Crystal, Space group, measured, Method, ΔE_f [eV per atom]
Ga3Ir4Ta, I4/mmm, -, PBEsol, -0.49
CuBa3KTe4, R3m, -, r2SCAN, -1.60
Al5Cu2Li3S10, I-42d, -, r2SCAN, -1.27
CdTe, P42/mnm, "CdTe (F-43m): formation enthalpy = -92.5 kJ/mol, or -0.479 eV/atom (single crystal, 298 K)", r2SCAN+rVV10, -0.46
Ni2TiZr, Amm2, -, r2SCAN, -0.39
Pt4LiTe4, P-3m1, -, r2SCAN+D4, -0.44
Zr2Au2N, R-3m, -, r2SCAN, -1.01
Mg2ScSi2, P4/mbm, -, r2SCAN, -0.35